Calculated properties

Crystal; Space group; System; Method; Remark; Axial ¹⁸¹Ta hyperfine coupling b (A∥ = a + 2b) [MHz]
monoclinic ZrO2; P21/c; La replacing Zr next to Ta replacing Zr (La_Zr–Ta_Zr), charge +1, spin 1/2, about C1 symmetry, nucleus: Ta with 7 O at 1.90 to 2.33 Å, part of the defect, 2.12 Å from the atom with the most spin; PBEsol on HSE06 geometries; "transition-metal guests' couplings missed their lab check; a lower, rearranged state exists; the isotropic part lacks core polarization"; 2.59